First-principles data

[G0W0 with spin-orbit coupling] monoclinic Ag2 Cd1 Se2 Si1 Te2 (space group C2, no. 5): calculated Eg = 1.24 eV